Calculated properties

zinc-blende gallium monophosphide(110) surface, 5.8-Å-thick slab; PBE; EA: 4.9 eV; vs experimental value: electron affinity 3.45 eV (single crystal, (110) face, cleaved surface, approximate preliminary value, photoemission)
wurtzite cadmium(II) selenide(10-10) surface, 3.7-Å-thick slab; HSEsol; EA: 3.4 eV; vs experimental value: CdSe (hexagonal, P63mc): electron affinity 4.95 eV
w-boron nitride(10-10) surface (P6_3mc), 11.0-Å-thick slab; revPBE; EA: 2.4 eV; vs experimental value: BN (cubic, F-43m): electron affinity -0.3 eV
ordered InTe0.75S0.25, 2D sheet; r²SCAN+D3(BJ) (remark: doubtful); EA: 4.2 eV
wurtzite magnesium telluride(10-10) surface (P6_3mc), 15.8-Å-thick slab; HSE06@PBE; EA: 3.1 eV
orthorhombic tridymite (silicon(IV) oxide) (C222_1), (110) surface plane, 4.4-Å-thick slab; PBE; EA: 2.6 eV; vs experimental value: SiO2 (phase not stated): electron affinity 0.9 eV
monoclinic aluminum orthotantalate (AlTaO4) (P2/c), (001) surface plane, 7.3-Å-thick slab; r2SCAN; EA: 3.5 eV
monoclinic GaAlSe3(010) surface (Cc), 13.7-Å-thick slab; PBEsol; EA: 4.6 eV
B2 muriate of potash(110) surface, 8.1-Å-thick slab; HSE06@PBE; EA: 1.2 eV; vs experimental value: KCl (Fm-3m): electron affinity 0.4 eV
rock-salt MgSe (Fm-3m), (110) surface, 3.9 Å film; PBEsol; EA: 3.8 eV
cesium hydrogen fluoride (CsHF2), thin film exposing the (100) face, approximately 9 Å thick, indexed in the ordered unit cell, with Br on the outermost F sites; HSE06; EA: 1.8 eV
rhombohedral ordered Si0.5Ge0.25Sn0.25(11-20) surface (R3m), slab thickness 8.1 Å, H-passivated; PBEsol; EA: 3.5 eV
3C-carborundum(110) surface, slab thickness 10.8 Å, H-passivated; r2SCAN; EA: 3.1 eV
tungsten(IV) sulfide (WS2), neutral S vacancy in a sheet, 36 atoms per supercell; PBEsol; EA: 4.4 eV
3R-MoSe2 (R3m), sheet, 2 layers; rev-vdW-DF2 (remark: doubtful); EA: 4.1 eV
AlBN2 (P3m1), (11-20) surface, 4.3 Å film; LDA; EA: 3.5 eV
rhombohedral ordered AlSe0.5S0.5 (R3m), 2D sheet, 3 monolayers; MS2; EA: 4.1 eV
In5P2AsSb2 (Cm), (010) surface, 6.5 Å film; PBE+D3(BJ); EA: 4.3 eV
rhombohedral ordered Cd0.5Zn0.5Se(11-20) surface (R3m), 6.1-Å-thick slab; HSE06@PBE; EA: 3.6 eV
GeSi5 (Imm2), (100) surface, 3.9 Å film, hydrogen-capped; LDA; EA: 3.2 eV
AuInTe2 (P3m1), (11-20) surface, 6.8 Å film; PBEsol; EA: 4.5 eV
trigonal Mg2Cd2Se3Te(11-20) surface (P3m1), 4.4-Å-thick slab; RPBE; EA: 3.1 eV
SnBiSbSe4, sheet; r2SCAN (remark: doubtful); EA: 5.0 eV
Ge3H, sheet, with Br for the outermost H; LDA (remark: doubtful: the k-points may have missed a band edge, or a crossing of bands); EA: 5.6 eV
Si2CN4 (Aea2), (100) surface, 8.3 Å film; PBEsol; EA: 2.9 eV
BiSbSe2Te, sheet; PBE; EA: 4.8 eV
orthorhombic Li3AuS2(010) surface (Ibam), 16.9-Å-thick slab; HSE06@PBE; EA: 1.8 eV
monoclinic BiSb5Se3Te6 (Cm), 2D sheet, layer count 1; HSE06@PBE; EA: 4.1 eV
monoclinic ordered WS1.75Te0.25 (Cm), 2D sheet, layer count 1; WC (remark: doubtful); EA: 4.0 eV
trigonal YAlN2(11-20) surface (P3m1), 3.4-Å-thick slab; PBE0@PBE; EA: 1.5 eV
alpha-Hg2MoO4 (C2/c), sheet, 1 layer; r²SCAN+rVV10; EA: 4.6 eV
orthorhombic GaAl2As3(100) surface (Imm2), 4.0-Å-thick slab; PW91; EA: 3.5 eV